First-principles data

Calculations on an O vacancy in amorphous Sn-Zn oxide (Sn:Zn = 2:1) (mean over sites) with DD-PBE0 (remark: a learned potential made the glass; not checked against measurements; only 4 of 12 sites gave a value; in r2SCAN it would probably ionise first at most sites; a larger cell would probably lower r2SCAN's barrier at most sites) yield an E<sub>m</sub>,min for one vacancy hop, q = 0 of 2.45 eV.

Calculations on a substitutional Fe impurity at the Zn site (Fe<sub>Zn</sub>) in cubic ordered ZnSe<sub>0.25</sub>S<sub>0.75</sub> (P-43m) (chemically ordered alloy) with DD-RSH-CAM (remark: this method missed its lab check on levels) yield a free-to-bound emission linewidth at 300 K (electron capture in charge state +1) of 0.35 eV.

Calculations on a C atom (bonded to 3 H and C; 2.3 Å above the adsorbate-free surface's top heavy atom; one of 3 alike) of intact adsorbed Hf(NEtMe)4 on bare (111) surface of cubic bixbyite In<sub>2</sub>O<sub>3</sub> (0.56 nm⁻² coverage) with PBEsol ΔSCF on r2SCAN+rVV10 geometries (remark: not checked against measurements) yield a BE(C 1s) − BE(C 1s of C bonded to 3 H and one C in Hf(NEtMe)4 gas) of -0.23 eV.

Calculations on the V_Nb–H complex in tetragonal Nb<sub>4</sub>N<sub>3</sub> (I4/mmm) (most stable of the nonequivalent Nb vacancy sites) with r2SCAN+rVV10 on rescaled r2SCAN geometries (remark: not checked against measurements) yield a log₁₀ c<sub>v</sub> for 50% H trapping at 100 °C (c<sub>v</sub> in vacancies per host atom) of -3.8, a log₁₀ c<sub>v</sub> for 50% H trapping at 400 °C (c<sub>v</sub> in vacancies per host atom) of -2.5 and a log₁₀ c<sub>v</sub> for 50% H trapping at 800 °C (c<sub>v</sub> in vacancies per host atom) of -1.9.

With r²SCAN, we obtain for a substitutional Si impurity at the O site (Si<sub>O</sub>) in cubic scandia a Si local moment for q = +3 (PAW sphere) of 0.02 μB and a Si local moment for q = -1 (PAW sphere) of 0.06 μB.

Calculations on the reaction CH3CHCH2* → CH3CHCH* + H* on Al/Cu-terminated θ-CuAl2(101) with optB88-vdW//rev-vdW-DF2 (remark: the same calculation in rev-vdW-DF2 missed its lab check) yield an activation energy from the adsorbed reactant of 1.09 eV and an E<sub>TS</sub> − E(gas-phase reactant) of 0.61 eV.

With ωB97M-V/SMD//B3LYP-D4 with no outer waters, we obtain for [TaO(C<sub>2</sub>H<sub>4</sub>NO<sub>2</sub>)(OH)<sub>4</sub>]²⁻ dissolved in water (distorted octahedral, singlet, ligand bound by 1 amine N; ligand, in any protonation state: glycinate) an E<sub>HOMO</sub> of -9.672 eV, a LUMO energy level (E<sub>LUMO</sub>, potentially a diffuse state) of 0.942 eV, a solvation free energy (continuum model) of -853.7 kJ/mol and a μ about the COM of 13.90 D.

Calculations on C on Si's site next to vanadium (V, which isn't a vacancy) on Si's site in 4H-SiC (P63mc) (4H polytype, charge 0, spin 1/2, on the quasi-cubic site of Si and the quasi-cubic site of Si, about C1 symmetry, nucleus: Si with 4 C at 1.87 to 1.89 Å, 3.06 Å from the atom with the most spin) with DD-PBE0 on HSE06 geometries (remark: the isotropic part lacks core polarization) yield a Fermi-contact hyperfine coupling a for silicon-29 of -38.8 MHz and a ²⁹Si dipolar hyperfine coupling T (A∥ = a<sub>iso</sub> + 2T) of -2.12 MHz.

Calculations on F on O's site next to Y on Hf's site in HfO2 (Pca21) (in its lowest form at each charge) with DD-r2SCAN (remark: not checked against measurements) yield a lowest principal value of the force dipole tensor at defect charge q = -2, Fermi level at the top of the valence band (positive when it dilates the crystal) of 8.3 eV, a median eigenvalue of P<sub>ij</sub> for q = -2 and E<sub>F</sub> = E<sub>v</sub> (positive = lattice expansion) of 12.6 eV and a largest elastic dipole eigenvalue at charge -2, Fermi energy at the valence-band maximum (positive if the lattice expands) of 27.7 eV.

With r2SCAN ΔSCF on r2SCAN+rVV10 geometries, we obtain for a surface Ir atom (bonded to 9 Ir, and to S of the adsorbate; 1.0 Å below the adsorbate-free surface's top heavy atom) beside intact adsorbed SF4 on Ir(111), with a quarter layer of O in fcc hollows (2×2) (coverage 0.98 per nm²) (remark: its lab check passed, but had no case like this; at best metastable, as a reacted form is lower) an Ir 4f7/2 binding energy (referenced to the Fermi level, calibrated to one measured line) of 60.56 eV, a ΔBE(Ir 4f7/2) vs. the substrate peak of -0.25 eV, an Ir 4f7/2 initial-state shift vs. the substrate line of -0.42 eV and a final-state relaxation term in BE(Ir 4f7/2) − BE(substrate Ir 4f7/2) of 0.17 eV.

With optB88-vdW on rev-vdW-DF2 geometries, we obtain for an ordered monolayer of the phosphonic acid C12H27O3P (R-PO(OH)2 → RPO3* + H2, R = dodecyl) on unmodified platinum (111) (packing density 4.28 molecules/nm², 2 per supercell) (remark: not checked against measurements; noisy by about 0.05 eV) a bare-substrate work function of 6.00 eV.

With RPBE//rev-vdW-DF2, we obtain for splitting of CH<sub>3</sub>OH* into CH<sub>3</sub>* and OH* on the (211) face of rhodium with preadsorbed chlorine at 5.6 × 10¹⁴ cm⁻² (1.07 nm² surface supercell) (remark: not checked against measurements) a ΔE<sub>rxn</sub> (species adsorbed separately) of 0.41 eV.